Q: What does r2SCAN+rVV10 give for the reaction [C2H4S2]H* + Ru(EtCp)2 → [C2H4S2]Ru(EtCp)* + EtCpH (Ru(EtCp)2 = bis(ethylcyclopentadienyl)ruthenium) at a full inhibitor layer of 1,2-ethanedithiol (bound by ethanedithiol → C2H5S2* + ½ H2; 6.1 per nm²) on bare Cu(111) (1.48 nm² cell)?
A: The net Bader charge of the reacting S atom at the TS is -0.26 e, the net Bader charge of the reacting H atom at the TS is 0.17 e, the net Bader charge of the reacting Ru atom at the TS is 0.66 e and the net Bader charge of the reacting C atom at the TS is -0.13 e.

Task: estimate the r2SCAN+rVV10 result for the reaction [C4H9S]* + Ru(tmm)(CO)3 → [C4H9S]Ru(tmm)(CO)2* + CO (Ru(tmm)(CO)3 = tricarbonyl(trimethylenemethane)ruthenium) at a full inhibitor layer of butanethiol (bound by BuSH → C4H9S* + H*; 0.8 per nm²) on HfO₂ (amorphous, bare surface) (1.19 nm² surface unit cell) (remark: an unconfirmed saddle; one patch of a glass that a learned potential made).
Answer: net Bader charge of the reacting S atom at the TS -0.56 e, net Bader charge of the reacting Ru atom at the TS 0.89 e and net Bader charge of the reacting C atom at the TS 1.13 e